Simulation summary

Calculations on a (1 0 0)-oriented Zn2MgO3 surface in Pmn21 (d_slab = 9.7 Å) with DFT-LDA (remark: doubtful: it includes the strain energy of another functional's geometry) yield a surface energy of 1.30 J/m2. Calculations on Na_Ca in alpha-PbO2-type calcium dichloride (site fraction 1/8) with r2SCAN meta-GGA yield a lattice constant a of 6.154 Å, a lattice constant b of 7.772 Å, a lattice constant c of 6.960 Å, a mean distance from the doped site to its 6 nearest neighbours of 2.787 Å and a change in volume per atom of -0.102 %. Calculations on a (11-20)-oriented TlMgCsCl6 surface in P312 (d_slab = 6.6 Å) with r2SCAN meta-GGA yield an electron affinity of 5.18 eV. With HSE06 hybrid DFT, we obtain for a (0 0 1)-oriented Zn2YGe2 surface in Cmcm (d_slab = 6.0 Å) a work function of 4.25 eV. Calculations on KAsH in P1 with r2SCAN50 yield a calculated band gap of 4.38 eV. Calculations on W_Pd in NiAs-type palladium monotelluride (site fraction 1/16) with optB88-vdW (remark: doubtful: it includes the strain energy of another functional's geometry) yield a substitution energy of 2.09 eV. Calculations on ordered Si0.5Ge0.1875Sn0.3125 in P1 with r2SCAN meta-GGA yield a lattice constant a of 4.126 Å, a lattice constant b of 9.223 Å and a lattice constant c of 10.88 Å. With DFT-LDA, we obtain for a (1 0 0)-oriented copper indium ditelluride surface in Pmn21 (d_slab = 11.0 Å) an electron affinity of 4.33 eV.